Calculated properties

C17H11BCl2F2N2O2 (space group P-1, no. 2) | r2SCAN+rVV10 | mean Bader basin volume (F): 16.1 Å³